gas-phase dissociative ionization e⁻ + MoPhF5 → MoF5 + Ph⁺ + 2 e⁻ by r2SCAN-D4//ωB97X-D3(BJ) (remark: not checked against measurements) -> thermochemical threshold energy at 0 K 9.89 eV
gas-phase dissociative ionization e⁻ + ZnMe(OtBu) → Zn(OtBu)⁺ + CH3 + 2 e⁻ by ωB97M-V//ωB97X-D3(BJ) (remark: not checked against measurements) -> thermochemical threshold energy at 0 K 11.27 eV
the gas-phase dissociative electron attachment e⁻ + GeCl2I2 → GeClI2⁻ + Cl by CCSD(T)//ωB97X-D3(BJ) (remark: not checked against measurements) -> thermochemical threshold energy at 0 K -0.19 eV
process RuOBr2(g) + e⁻ → RuOBr(g) + Br⁺(g) + 2e⁻ by r2SCAN-D4//ωB97X-D3(BJ) (remark: not checked against measurements; a ground state's spin is unsure) -> thermochemical threshold energy at 0 K 14.95 eV
gas-phase dissociative ionization e⁻ + HiPr-fmd → iPr-fmd⁺ (rearranged) + H + 2 e⁻, parent molecule: N,N'-diisopropylformamidine by ωB97M-V//ωB97X-D3(BJ) -> thermochemical threshold energy at 0 K 9.70 eV
gas-phase dissociative attachment (e + AlH(SH) → SH + AlH⁻) by ωB97M-V//ωB97X-D3(BJ) (remark: not checked against measurements) -> thermochemical threshold energy at 0 K 2.43 eV
gas-phase dissociative attachment (e + Ti(SH)3 → SH + Ti(SH)2⁻) by CCSD(T)//ωB97X-D3(BJ) (remark: not checked against measurements; a ground state's spin is unsure) -> thermochemical threshold energy at 0 K 2.08 eV
electron-impact ion-pair formation from gas-phase WHCl4 giving WCl4⁺ and H⁻ by ωB97M-V//ωB97X-D3(BJ) (remark: not checked against measurements) -> thermochemical threshold energy at 0 K 9.32 eV
reaction Ir(SiH3)(CO)2(g) + e⁻ → Ir(CO)2(g) + SiH3⁻(g) by CCSD(T)//ωB97X-D3(BJ) (remark: not checked against measurements; includes a large, rough spin-orbit shift) -> thermochemical threshold energy at 0 K 1.54 eV
gas-phase dissociative electron attachment e⁻ + CH2C≡CH → C2H⁻ + CH2, parent molecule: propargyl radical by ωB97M-V//ωB97X-D3(BJ) (remark: not checked against measurements) -> thermochemical threshold energy at 0 K 3.29 eV
gas-phase dissociative ionization e⁻ + EtCHO → C2H5 + HCO⁺ + 2 e⁻, parent molecule: propanal by r2SCAN-D4//ωB97X-D3(BJ) -> thermochemical threshold energy at 0 K 11.71 eV
process SnF3Cl(g) + e⁻ → SnF3(g) + Cl⁺(g) + 2e⁻ by r2SCAN-D4//ωB97X-D3(BJ) (remark: not checked against measurements) -> thermochemical threshold energy at 0 K 16.51 eV
gas-phase dissociative electron attachment e⁻ + MoCpH(CO)2 → MoCpH(CO)⁻ + CO by ωB97M-V//ωB97X-D3(BJ) (remark: not checked against measurements; a ground state's spin is unsure) -> thermochemical threshold energy at 0 K 0.64 eV
reaction CF3OCHF2(g) + e⁻ → CHF2O⁺(g, rearranged) + CF3(g) + 2e⁻, parent molecule: difluoromethyl trifluoromethyl ether by r2SCAN-D4//ωB97X-D3(BJ) -> thermochemical threshold energy at 0 K 11.53 eV
electron-induced heterolysis AlH2(OSiH3) → AlH2⁺ + SiH3O⁻ in the gas phase by B2GP-PLYP-D3(BJ)//ωB97X-D3(BJ) (remark: not checked against measurements) -> thermochemical threshold energy at 0 K 9.74 eV
NbCl + Cl⁻ channel of DEA to gaseous NbCl2 by ωB97M-V//ωB97X-D3(BJ) (remark: not checked against measurements) -> thermochemical threshold energy at 0 K 1.42 eV
the gas-phase ion-pair formation e⁻ + RuOBr2 → RuOBr⁺ + Br⁻ + e⁻ by r2SCAN-D4//ωB97X-D3(BJ) (remark: not checked against measurements; a ground state's spin is unsure) -> thermochemical threshold energy at 0 K 9.04 eV
electron-impact ion-pair formation from gas-phase C2F5CH2OH giving CF3CF2CHOH⁺ and H⁻, parent molecule: 2,2,3,3,3-pentafluoro-1-propanol by ωB97M-V//ωB97X-D3(BJ) (remark: not checked against measurements) -> thermochemical threshold energy at 0 K 11.35 eV
gas-phase dissociative ionization e⁻ + As(OMe)2 → As(OMe)⁺ + OCH3 + 2 e⁻ by r2SCAN-D4//ωB97X-D3(BJ) (remark: not checked against measurements) -> thermochemical threshold energy at 0 K 10.94 eV
gas-phase dissociative electron attachment e⁻ + 2-C4F6 → CF3CC⁻ + CF3, parent molecule: hexafluoro-2-butyne by CCSD(T)//ωB97X-D3(BJ) (remark: not checked against measurements) -> thermochemical threshold energy at 0 K 1.33 eV
pyridine-loss channel leading to Ni(CO)2⁻ in gas-phase DEA to Ni(CO)2·py, py: pyridine by ωB97M-V//ωB97X-D3(BJ) (remark: not checked against measurements; the double hybrid and the other functionals disagree) -> thermochemical threshold energy at 0 K 0.54 eV
the gas-phase dissociative ionization e⁻ + Te(NMe2)2 → Te(NMe2)⁺ + NMe2 + 2 e⁻ by CCSD(T)//ωB97X-D3(BJ) (remark: not checked against measurements) -> thermochemical threshold energy at 0 K 9.19 eV
reaction RuF3(NH2)(g) + e⁻ → RuF3(g) + NH2⁻(g) by PBE0-D3(BJ)//ωB97X-D3(BJ) (remark: not checked against measurements; a ground state's spin is unsure) -> thermochemical threshold energy at 0 K 1.95 eV
gas-phase dissociative ionization e⁻ + Rh(OMe) → Rh + OCH3⁺ (rearranged) + 2 e⁻ by PBE0-D3(BJ)//ωB97X-D3(BJ) (remark: not checked against measurements; a ground state's spin is unsure; an atom's spin-orbit lowering may be too small) -> thermochemical threshold energy at 0 K 9.74 eV